At the r²SCAN on r²SCAN+rVV10 geometries level, a surface Zr atom (bonded to 6 O, and to O of the adsorbate; 1.3 Å below the adsorbate-free surface's top heavy atom) beside the adsorbed product of the step O-Zr(NMe2)3* + H2O → O-Zr(NMe2)2(OH)* + HNMe2 (earlier: Zr(NMe2)4 binds at O-H and loses NMe2 as HNMe2) on hydroxylated monoclinic ZrO2(-111), with 4.5 bridging OH per nm² (coverage 0.75 per nm²) (remark: the product may have lower forms) shows a Bader charge of Zr (ground state) of 2.68 e and a Bader charge of Zr (with the core hole, counting its charge) of 2.73 e.